Simulation summary

tantalum tungsten oxide Ta$_{2}$WO$_{6}$ (space group P4$_{2}$/mnm, no. 136) by PET-OMat-S (machine-learned potential) (remark: doubtful: it relaxed to a cell whose proportions differ from the given one's by over 8%) → second-order elastic constant C$_{44}$ 69.80 GPa, polycrystalline Poisson's ratio ν (Hill average) 0.361
RhPd4 (space group R-3m) by PET-OMat-S (machine-learned potential) → second-order elastic constant C$_{44}$ 43.87 GPa, polycrystalline Poisson's ratio ν (Hill average) 0.359, v$_{L}$ (polycrystal) 4.511 km/s, transverse wave speed c$_{T}$ in a polycrystalline solid 2.116 km/s, Debye temperature from elastic constants 287.3 K
hafnium manganese arsenide HfMn$_{4}$As$_{2}$ (space group P4$_{2}$/mnm, no. 136) by MACE-MPA-0 (machine-learned potential) → second-order elastic constant C$_{44}$ 85.01 GPa, polycrystalline Poisson's ratio ν (Hill average) 0.293, v$_{L}$ (polycrystal) 4.690 km/s, transverse wave speed c$_{T}$ in a polycrystalline solid 2.539 km/s, Debye temperature from elastic constants 353.8 K
La$_{2}$Ni$_{2}$GeSi (space group P$\bar{6}$m2, no. 187) by MACE-MPA-0 (machine-learned potential) → second-order elastic constant C$_{44}$ 24.66 GPa, polycrystalline Poisson's ratio ν (Hill average) 0.365, v$_{L}$ (polycrystal) 4.034 km/s, transverse wave speed c$_{T}$ in a polycrystalline solid 1.858 km/s, Debye temperature from elastic constants 225.3 K
Au-Ag compound Au$_{7}$Ag$_{2}$ (space group P$\bar{3}$1m, no. 162) by SevenNet-l3i5 (machine-learned potential) → second-order elastic constant C$_{44}$ 9.79 GPa, polycrystalline Poisson's ratio ν (Hill average) 0.445, v$_{L}$ (polycrystal) 2.964 km/s, transverse wave speed c$_{T}$ in a polycrystalline solid 0.934 km/s, Debye temperature from elastic constants 120.6 K
V-Co compound VCo$_{8}$ (space group I4/mmm, no. 139) by MACE-MPA-0 (machine-learned potential) → second-order elastic constant C$_{44}$ 143.1 GPa, polycrystalline Poisson's ratio ν (Hill average) 0.288, v$_{L}$ (polycrystal) 6.352 km/s, transverse wave speed c$_{T}$ in a polycrystalline solid 3.467 km/s, Debye temperature from elastic constants 518.0 K
PbSn$_{2}$SSe$_{2}$ (space group Fmmm, no. 69) by MACE-MPA-0 (machine-learned potential) → second-order elastic constant C$_{44}$ 9.71 GPa, polycrystalline Poisson's ratio ν (Hill average) 0.319, v$_{L}$ (polycrystal) 3.416 km/s, transverse wave speed c$_{T}$ in a polycrystalline solid 1.763 km/s, Debye temperature from elastic constants 194.4 K
AgCd$_{2}$BSe$_{4}$ (space group I$\bar{4}$, no. 82) by PET-MAD-S 1.6 (machine-learned potential) → second-order elastic constant C$_{44}$ 26.59 GPa, highest phonon frequency at q = 0 for the cell used in the calculation 519.5 cm-1, polycrystalline Poisson's ratio ν (Hill average) 0.343, v$_{L}$ (polycrystal) 3.921 km/s, transverse wave speed c$_{T}$ in a polycrystalline solid 1.919 km/s, Debye temperature from elastic constants 223.1 K
NaPdO$_{6}$I (space group P312, no. 149) by MACE-MPA-0 (machine-learned potential) → second-order elastic constant C$_{44}$ 14.75 GPa, polycrystalline Poisson's ratio ν (Hill average) 0.245
LaFeAl2O6 (space group R3) by PET-OMat-S (machine-learned potential) (remark: not the ground state) → second-order elastic constant C$_{44}$ 82.16 GPa, polycrystalline Poisson's ratio ν (Hill average) 0.260
V-Pt-Pd compound VPt$_{12}$Pd$_{3}$ (space group P4/mmm, no. 123) by PET-OMat-S (machine-learned potential) → second-order elastic constant C$_{44}$ 76.35 GPa, polycrystalline Poisson's ratio ν (Hill average) 0.384
Ba3FeNb2O9 (space group P-3m1) by DFT (r2SCAN) → second-order elastic constant C$_{44}$ -216.2 GPa, highest phonon frequency at q = 0 for the cell used in the calculation 738.7 cm-1, largest atomic spin magnetic moment 3.708 μB
Sc3RuRh2Ga3 (space group P-62m) by PET-OMat-S (machine-learned potential) → second-order elastic constant C$_{44}$ 45.51 GPa, polycrystalline Poisson's ratio ν (Hill average) 0.361, v$_{L}$ (polycrystal) 4.812 km/s, transverse wave speed c$_{T}$ in a polycrystalline solid 2.247 km/s, Debye temperature from elastic constants 294.1 K
Ga$_{3}$Al$_{2}$N$_{2}$As$_{3}$ (space group R3m, no. 160) by PET-OMAD-S (machine-learned potential) → second-order elastic constant C$_{44}$ 36.63 GPa, polycrystalline Poisson's ratio ν (Hill average) 0.325, hardness (Vickers, empirical estimate) 5.421 GPa, v$_{L}$ (polycrystal) 5.338 km/s, transverse wave speed c$_{T}$ in a polycrystalline solid 2.717 km/s, Debye temperature from elastic constants 348.4 K
SnBe2SiSb4 (space group I-4, #82) by DFT-PBEsol → second-order elastic constant C$_{44}$ 42.16 GPa, highest phonon frequency at q = 0 for the cell used in the calculation 520.0 cm-1, polycrystalline Poisson's ratio ν (Hill average) 0.245, v$_{L}$ (polycrystal) 4.436 km/s, transverse wave speed c$_{T}$ in a polycrystalline solid 2.576 km/s, Debye temperature from elastic constants 287.5 K
Co-Pt compound Co$_{4}$Pt (space group I4/m, no. 87) by MEAM (force field) → second-order elastic constant C$_{44}$ 86.08 GPa, polycrystalline Poisson's ratio ν (Hill average) 0.348, v$_{L}$ (polycrystal) 5.032 km/s, transverse wave speed c$_{T}$ in a polycrystalline solid 2.432 km/s, Debye temperature from elastic constants 353.2 K
Pd-Cu compound PdCu$_{4}$ (space group C2/m, no. 12) by PET-OMat-S (machine-learned potential) → second-order elastic constant C$_{44}$ 71.76 GPa, polycrystalline Poisson's ratio ν (Hill average) 0.357, v$_{L}$ (polycrystal) 4.717 km/s, transverse wave speed c$_{T}$ in a polycrystalline solid 2.222 km/s, Debye temperature from elastic constants 320.1 K
Zr-Mn-Al-Sn compound ZrMn$_{6}$AlSn$_{5}$ (space group P$\bar{6}$m2, no. 187) by DFT-PBEsol → second-order elastic constant C$_{44}$ 73.15 GPa, largest atomic spin magnetic moment 2.199 μB, polycrystalline Poisson's ratio ν (Hill average) 0.231
AgInSeTe (space group R3m, no. 160) by MACE-MPA-0 (machine-learned potential) → second-order elastic constant C$_{44}$ 9.81 GPa, polycrystalline Poisson's ratio ν (Hill average) 0.394, v$_{L}$ (polycrystal) 3.093 km/s, transverse wave speed c$_{T}$ in a polycrystalline solid 1.292 km/s, Debye temperature from elastic constants 136.8 K
rubidium sodium gold antimonide RbNa$_{2}$Au$_{3}$Sb$_{2}$ (space group R$\bar{3}$m, no. 166) by DFT-PBEsol → second-order elastic constant C$_{44}$ 21.59 GPa, highest phonon frequency at q = 0 for the cell used in the calculation 196.8 cm-1, polycrystalline Poisson's ratio ν (Hill average) 0.268, v$_{L}$ (polycrystal) 2.530 km/s, transverse wave speed c$_{T}$ in a polycrystalline solid 1.424 km/s, Debye temperature from elastic constants 158.7 K
titanium molybdenum germanide Ti$_{2}$MoGe$_{2}$ (space group P4/mbm, no. 127) by SevenNet-0 (machine-learned potential) → second-order elastic constant C$_{44}$ 53.82 GPa, polycrystalline Poisson's ratio ν (Hill average) 0.364, v$_{L}$ (polycrystal) 5.456 km/s, transverse wave speed c$_{T}$ in a polycrystalline solid 2.520 km/s, Debye temperature from elastic constants 336.3 K
Ba4Zn2In (space group R-3m) by PET-OMAD-S (machine-learned potential) → second-order elastic constant C$_{44}$ 10.07 GPa, polycrystalline Poisson's ratio ν (Hill average) 0.259, v$_{L}$ (polycrystal) 2.390 km/s, transverse wave speed c$_{T}$ in a polycrystalline solid 1.363 km/s, Debye temperature from elastic constants 133.9 K
Ta-W compound Ta$_{2}$W$_{3}$ (space group P4/mmm, no. 123) by EAM (force field) → second-order elastic constant C$_{44}$ 127.8 GPa, polycrystalline Poisson's ratio ν (Hill average) 0.306, v$_{L}$ (polycrystal) 4.711 km/s, transverse wave speed c$_{T}$ in a polycrystalline solid 2.489 km/s, Debye temperature from elastic constants 324.9 K; vs measured: Ta0.40W0.60 (alloy, A2 (bcc), Im-3m): Debye temperature 317 K (calorimetric, low-temperature limit)
V-Rh-Ga compound V$_{2}$RhGa (space group I4/mmm, no. 139) by PET-OMat-S (machine-learned potential) → second-order elastic constant C$_{44}$ 112.1 GPa, polycrystalline Poisson's ratio ν (Hill average) 0.316, v$_{L}$ (polycrystal) 5.803 km/s, transverse wave speed c$_{T}$ in a polycrystalline solid 3.010 km/s, Debye temperature from elastic constants 418.7 K
Cd$_{3}$Zn$_{2}$S$_{2}$Te$_{3}$ (space group R3m, no. 160) by PET-MAD-S 1.6+D3(BJ) (machine-learned potential) → second-order elastic constant C$_{44}$ 7.26 GPa, polycrystalline Poisson's ratio ν (Hill average) 0.382, v$_{L}$ (polycrystal) 3.482 km/s, transverse wave speed c$_{T}$ in a polycrystalline solid 1.521 km/s, Debye temperature from elastic constants 168.6 K
CrIr2Zn (space group P4/mmm) by PET-OMat-S (machine-learned potential) → second-order elastic constant C$_{44}$ 113.7 GPa, polycrystalline Poisson's ratio ν (Hill average) 0.299, v$_{L}$ (polycrystal) 4.941 km/s, transverse wave speed c$_{T}$ in a polycrystalline solid 2.644 km/s, Debye temperature from elastic constants 367.7 K
Ga4Al2N3As2P (space group R3) by SevenNet-l3i5 (machine-learned potential) → second-order elastic constant C$_{44}$ 22.26 GPa, highest phonon frequency at q = 0 for the cell used in the calculation 488.6 cm-1, mixing energy relative to Ga$_{4}$Al$_{2}$N$_{3}$P$_{3}$ and Ga$_{4}$Al$_{2}$N$_{3}$As$_{3}$ in the R3 structure -2.173 meV per atom, polycrystalline Poisson's ratio ν (Hill average) 0.350, hardness (Vickers, empirical estimate) 3.733 GPa, v$_{L}$ (polycrystal) 4.773 km/s
Ti-Ag-Cu-Al compound TiAgCuAl (space group P4mm, no. 99) by EAM (force field) → second-order elastic constant C$_{44}$ 47.85 GPa, polycrystalline Poisson's ratio ν (Hill average) 0.359, v$_{L}$ (polycrystal) 4.765 km/s, transverse wave speed c$_{T}$ in a polycrystalline solid 2.234 km/s, Debye temperature from elastic constants 296.3 K
ScHfP2 (space group I41/amd) by PET-OMat-S (machine-learned potential) → second-order elastic constant C$_{44}$ 52.38 GPa, polycrystalline Poisson's ratio ν (Hill average) 0.239, v$_{L}$ (polycrystal) 5.814 km/s, transverse wave speed c$_{T}$ in a polycrystalline solid 3.404 km/s, Debye temperature from elastic constants 426.8 K
nickel zinc antimonide Ni$_{12}$ZnSb$_{3}$ (space group P4/mmm, no. 123) by SevenNet-0 (machine-learned potential) → second-order elastic constant C$_{44}$ 57.42 GPa, polycrystalline Poisson's ratio ν (Hill average) 0.377
lanthanum silver copper germanide LaAgCuGe$_{2}$ (space group I$\bar{4}$m2, no. 119) by SevenNet-0 (machine-learned potential) → second-order elastic constant C$_{44}$ 27.11 GPa, polycrystalline Poisson's ratio ν (Hill average) 0.363, v$_{L}$ (polycrystal) 3.932 km/s, transverse wave speed c$_{T}$ in a polycrystalline solid 1.822 km/s, Debye temperature from elastic constants 225.2 K
barium yttrium hafnium oxide Ba$_{3}$YHf$_{2}$O$_{9}$ (space group P$\bar{3}$m1, no. 164) by hybrid DFT (HSE06) → second-order elastic constant C$_{44}$ 91.67 GPa, polycrystalline Poisson's ratio ν (Hill average) 0.265